At the r²SCAN + SOC level, ZnAs (Pbca) (remark: The undoped crystal's own electrons and holes change the coefficient by 10 μV/K or more up to 10¹⁸ per cm³ at 600 K and up to 10¹⁹ at 900 K, and the second set's often at heavier doping and lower temperature too. Those values hang on the gap, and on giving electrons and holes the same relaxation time. r2SCAN usually makes a gap too narrow. HSE06 gives these bands a gap of 0.90 eV) shows an intrinsic Seebeck coefficient at 300 K of -277 μV/K, an intrinsic Seebeck coefficient at 600 K of -167 μV/K and an intrinsic Seebeck coefficient at 900 K of -125 μV/K.
At the HSE06 + SOC level, n-type conduction in Pb₂Ti₃O₈ (C2/m) shows a S at carrier concentration 1e+18 cm⁻³ and T = 600 K of -651 μV/K, a S at carrier concentration 1e+19 cm⁻³ and T = 600 K of -454 μV/K, a S at carrier concentration 1e+20 cm⁻³ and T = 600 K of -264 μV/K and a S at carrier concentration 1e+21 cm⁻³ and T = 600 K of -121 μV/K.